{"compound": "clean copper (100) surface", "system": "reaction [C4H9S]* + MoCl5 → Cl* + [C4H9S]MoCl4 at a full inhibitor layer of butanethiol (bound by BuSH → C4H9S* + ½ H2; 5.9 per nm²), simulation cell cross-section 1.01 nm²", "method": "r2SCAN+rVV10", "remark": "not checked against measurements; a lower path may exist; an inhibitor lifts off the surface, over an unknown barrier; from a constrained structure, not a true saddle; includes a rearrangement of the surface; other bonds change too; the top may be a constrained point on the way into the layer", "transition-state energy (relative to the separated reactants) [eV]": -0.12}
{"compound": "amorphous HfO2 with 6.7 OH per 100 Å² of surface", "system": "reaction [C6H6N]* + Hf(OiPr)4 → OiPr* + [C6H6N]Hf(OiPr)3 (Hf(OiPr)4 = tetraisopropoxohafnium) at a full inhibitor layer of aniline (bound by aniline + OH* → C6H6N* + H2O; 4.2 per nm²), less one molecule per cell,, cell footprint 1.19 nm², gas pressure set to 10 Pa", "method": "transition-state theory on HSE06-D3(BJ)//r2SCAN+rVV10", "remark": "not checked against measurements; from a constrained structure, not a true saddle; one patch of a glass that a learned potential made; with estimated vibrations", "log10 of the reaction probability per collision (250 °C)": -7.7}